Computed values

Q: What does HSE06 give for TlSe-type thallium indium diselenide?
A: The formation energy is -0.24 eV per atom.

Task: estimate the LDA result for the (20-25) surface of Ru2B3 (space group P63/mmc).
Answer: surface energy 3.34 J/m²

Q: What does r²SCAN give for CoErSi (space group Pnma)?
A: The formation energy is -0.72 eV per atom.

Q: What does r²SCAN give for HfN3Y2 (space group Immm)?
A: The net magnetic moment is 0.00 μB per atom.